We ran transition-state theory on rev-vdW-DF2//r2SCAN+rVV10 on (cyclopentadienyl)tris(dimethylamido)hafnium adsorbed on a full inhibitor layer of aniline (bound by aniline → C6H6N* + ½ H2; 1.9 per nm²) on bare (0001) face of ruthenium (surface cell area 1.57 nm²) (remark: not checked against measurements; with estimated vibrations) and found that its Arrhenius activation energy for molecular desorption (250 °C) is 0.83 eV, its log10 of the molecular desorption rate constant in s⁻¹ at 150 °C is 9.2, its log10 of the molecular desorption rate constant in s⁻¹ at 250 °C is 11.1 and its log10 of the molecular desorption rate constant in s⁻¹ at 350 °C is 12.4.
When As(Zr) in ordered Hf₀.₅Zr₀.₅O₂ (space group P2₁) (chemically ordered alloy, elemental reservoirs (Δμi = 0 for all species)) is calculated with r2SCAN with HSE06 band edges (remark: not checked against measurements), the formation energy with the Fermi level at midgap is 8.27 eV and the thermodynamically stable charge state at EF = E_VBM + Eg/2 is -1 e.